DFT results

| crystal | space group | system | measured | functional | remark | result |
|---|---|---|---|---|---|---|
| orthorhombic lead bromochloride | Cmmm | - | - | DFT-LDA | - | electron effective mass 0.29 m_e |
| tetragonal Fe7Al | I4/mmm | +2.4% biaxial strain in the (001) plane | - | GGA-PBEsol | - | lattice constant a 4.051 Å; lattice constant c 11.04 Å; density 7.661 g/cm³; mean distance to the nearest neighbour 2.430 Å; shortest distance from Fe to its first shell of neighbours 2.414 Å; longest distance from Fe to its first shell of neighbours 2.864 Å |
| orthorhombic SbB2NAs2 | Imm2 | at 3 GPa | - | r2SCAN+D3(BJ) | - | longest distance from B to its first shell of neighbours 2.034 Å; change in volume -3.406 % |
| monoclinic La2SSe2 | C2/m | - | - | CAM-B3LYP | - | calculated band gap 5.5 eV |
| tetragonal ordered MnIn0.5Al0.5 | P4/mmm | - | - | DFT-LDA | doubtful: it includes the strain energy of another functional's geometry | formation energy 0.0 eV/atom |
| tetragonal LiLa2AuO2Se2 | P-4m2 | - | - | PBEsol+D3 | - | bulk modulus 84 GPa |
| tetragonal HfTiNbSn | P4mm | +1.6% biaxial strain in the (001) plane | - | r2SCAN+SOC | - | volume 20 Å³/atom |
| tetragonal YVS4 | I4_1/a | - | - | HSE | - | electron effective mass 1.30 m_e |
| orthorhombic MgZrPd2 | Cmmm | - | - | r2SCAN-L | - | density of states within about 0.4 eV of the Fermi level 0.642 states/eV per atom |
| monoclinic KTlO | C2/m | - | - | DFT-LDA | - | electron effective mass 0.38 m_e |
| monoclinic Ag2Sb2MnSe6 | C2/m | on the lattice of Ag2Sb2MnS6 | - | GGA-PBEsol | - | magnetic moment 0.3 μB/atom |
| B2 CoFe | Pm-3m | - | ordered moment = 2.8 μB (for Fe, ordered alloy, approximate, neutron diffraction and magnetization) | WC | - | density of states within about 0.2 eV of the Fermi level 0.814 states/eV per atom; mean Fermi velocity 3.691 10⁵ m/s; spin polarisation near the Fermi level -61.46 %; largest spin moment on one atom 2.740 μB |
| orthorhombic Cu2HgSnSSe3 | Amm2 | - | - | vdW-DF2 | - | density of states within about 0.4 eV of the Fermi level 0.518 states/eV per atom; energy relative to the Cm order 38.53 meV/atom |
| triclinic C8H10ClN3O | P-1 | at 1.5 GPa | - | r2SCAN+D3(BJ) | - | longest distance from N to its first shell of neighbours 1.346 Å; change in volume -8.160 % |
| rhombohedral HfV2C2 | R-3m | -3% uniaxial strain along [11-20] | - | r²SCAN | - | volume 11 Å³/atom |
| monoclinic TaNiPt | C2/m | - | - | MS2 | doubtful: the average over energy may be far from the value at the Fermi level itself, and can even change the other way | density of states within about 0.4 eV of the Fermi level 0.457 states/eV per atom |